DFT results

Q: What does r2SCAN give for AgLi₇Mg₄₈O₆₄Sc₈ (I4/mmm, No. 139)?
A: The heat of formation is -3.0 eV atom⁻¹.

Q: What does r2SCAN+rVV10 give for tin sesquioxide (R-3, No. 148)?
A: The heat of formation is -1.7 eV atom⁻¹.

Q: What does r2SCAN give for BaAu2P4 (Fddd)?
A: The heat of formation is -0.6 eV atom⁻¹.

Task: estimate the r2SCAN result for Sc9Mg3O2 (P-3m1).
Answer: heat of formation -0.9 eV atom⁻¹

Task: estimate the r2SCAN+rVV10 result for Ca₅Ge₂N₆ (C2/c, No. 15).
Answer: heat of formation -1.0 eV atom⁻¹

Task: estimate the r2SCAN result for AlCu₄₈Sn₁₅ (Fmm2, No. 42).
Answer: heat of formation 0.0 eV atom⁻¹

Q: What does r2SCAN0 give for CuMg15Si8O32 (C2/m)?
A: The heat of formation is -3.0 eV atom⁻¹.

Q: What does r2SCAN give for CdGa₁₆Zr₃₁ (Fmm2, No. 42)?
A: The heat of formation is -0.5 eV atom⁻¹.

Task: estimate the r2SCAN result for Au₅Nd₄Zn₃ (Pm, No. 6).
Answer: heat of formation -0.8 eV atom⁻¹

Q: What does r2SCAN give for LaScGe3 (P63/mmc)?
A: The heat of formation is -0.8 eV atom⁻¹.

Task: estimate the revTPSS result for Co₅Fe₂Si (R-3m, No. 166).
Answer: heat of formation -0.2 eV atom⁻¹

Task: estimate the r2SCAN result for ErO₉V₃ (C2/c, No. 15).
Answer: heat of formation -2.8 eV atom⁻¹

Task: estimate the r2SCAN+rVV10 result for BaInPb (P6₃/mmc, No. 194).
Answer: heat of formation -0.7 eV atom⁻¹

Q: What does r2SCAN give for Cs8Hg7NiH8F48 (Cm)?
A: The heat of formation is -1.8 eV atom⁻¹.

Task: estimate the r2SCAN result for AgAs₄Ho₄Pd₃ (Pm, No. 6).
Answer: heat of formation -1.2 eV atom⁻¹

Q: What does r2SCAN give for Cu31Ag9 (P1)?
A: The heat of formation is 0.1 eV atom⁻¹.

Task: estimate the r2SCAN+rVV10 result for Mg4TeSe3 (P-43m).
Answer: heat of formation -1.3 eV atom⁻¹

Q: What does r2SCAN+U give for LiMn₂O₃ (P1, No. 1)?
A: The heat of formation is -2.1 eV atom⁻¹.

Task: estimate the r2SCAN+rVV10 result for Au₂HgS₃SiTe (Cm, No. 8).
Answer: heat of formation -0.2 eV atom⁻¹

Task: estimate the r2SCAN result for Sc₃Zr₂ (C2/m, No. 12).
Answer: heat of formation 0.0 eV atom⁻¹

Task: estimate the r2SCAN result for OSc₄ (Cmce, No. 64).
Answer: heat of formation -1.3 eV atom⁻¹

Task: estimate the r2SCAN result for CaHf₄N₅ (R-3m, No. 166).
Answer: heat of formation -1.9 eV atom⁻¹

Task: estimate the r2SCAN result for Ta5Mo4Mn (C2/m).
Answer: heat of formation -0.2 eV atom⁻¹

Q: What does r2SCAN give for SnW₃₁ (Fm-3m, No. 225)?
A: The heat of formation is 0.1 eV atom⁻¹.